| Crystal | Space group | System | Theory | avg. 1NN radial relaxation around the defect (+ outward, − inward) [Å] | Maximum host-atom displacement [Å] |
|---|---|---|---|---|---|
| PtNi6AgAl8 | Cmmm, no. 65 | Ni(Al)^{0} defect (8-fold site), 32-atom host supercell | r2SCAN meta-GGA | -0.001 | 0.087 |
| In2Ga2PSb3 | Cm, no. 8 | P(Sb)^{0} defect (site 6 of 6), 48-atom host supercell | r2SCAN meta-GGA | -0.204 | 0.248 |
| La5Ag2Zn | I4/mcm, no. 140 | Vac(Ag)^{0} defect, 32-atom host supercell | r2SCAN meta-GGA | -0.078 | 0.238 |
| TaPt12Al3 | P4/mmm, no. 123 | Pt(Al)^{0} defect (site 2 of 2), 32-atom host supercell | r2SCAN meta-GGA | 0.027 | 0.049 |